Simulation summary

Cu3BrI2 (#9)
functional: PET-MAD-S 1.6 (machine-learned potential)
incompressibility: 48 GPa

Ti3Co5 (#229)
functional: SevenNet-l3i5 (machine-learned potential)
incompressibility: 165 GPa

Co2Ni2SiGe (#156)
functional: PET-OMat-S (machine-learned potential)
incompressibility: 199 GPa

HfTiN2 (P4/mmm)
functional: DFT (LDA)
incompressibility: 308 GPa

beta-mercuric sulfide (#216), in the CdS lattice
functional: r²SCAN+rVV10
incompressibility: 69 GPa
experiment: unstrained HgS (phase not stated): bulk modulus = 68.6 GPa

Fe2PI (#166)
functional: PET-OMat-S (machine-learned potential)
incompressibility: 42 GPa

Ni2CoInBi (#156)
functional: SevenNet-0 (machine-learned potential)
remark: doubtful: it relaxed to a cell whose proportions differ from the given one's by over 8%
incompressibility: 76 GPa

Nb2WVO8 (#12)
functional: MACE-MPA-0 (machine-learned potential)
remark: not the ground state; doubtful: it relaxed to a cell whose proportions differ from the given one's by over 8%
incompressibility: 151 GPa